ZrTiSi [Pnma]
functional: SOGGA
volume per atom: 17.1 Å³/atom

SnCd$_{3}$SeTe$_{3}$ [Amm2]
functional: PBEsol
volume per atom: 31.3 Å³/atom